First-principles data

titanium monoselenide(100) (Pnma, #62), t_film = 12.8 Å by PET-OMAD-S (machine-learned potential) (remark: doubtful: the cells may differ in a second way, such as a distortion that only some of them made, so their differences needn't come from the stated change) → specific surface energy 1.47 J m⁻²
Na3SbSeS3 (R3m, #160), substitutional Mo impurity at the Sb site, site fraction 1/4 by r2SCAN meta-GGA (remark: doubtful) → largest atomic spin magnetic moment 0.588 Bohr magnetons
LaYO3 (R32), neutral O vacancy (site 1 of 2), 40-atom cell, from the pure elements by r²SCAN+D3(BJ) → formation enthalpy 7.12 eV
MoGeSi(010) (P21/m, #11), t_film = 3.4 Å by PET-OMAD-S (machine-learned potential) → specific surface energy 2.11 J m⁻²
Mo3Nb2(110) (I4/mmm, #139), t_film = 4.5 Å by r2SCAN meta-GGA → specific surface energy 2.76 J m⁻²
BiSb3SeTe5 (Cm, #8), neutral Te vacancy defect (site 4 of 5), pure-element reservoirs, 30-atom supercell by MACE-MPA-0 (machine-learned potential) (remark: doubtful: it includes the strain energy of another functional's geometry) → formation enthalpy 1.43 eV
ordered In0.4Ga0.4Al0.2As(11-20) (R3m, #160), t_film = 8.4 Å by r2SCAN meta-GGA (remark: doubtful: it includes the strain energy of another functional's geometry) → specific surface energy 0.61 J m⁻²
Ni3Cr(11-20) (P-6m2, #187), t_film = 6.2 Å by DFT (PBEsol) (remark: doubtful) → density of states N(E) averaged over approximately EF ± 0.2 eV 1.637 states/eV per atom, electron spin polarization in an energy window around EF -14.87 %, largest atomic spin magnetic moment 2.420 Bohr magnetons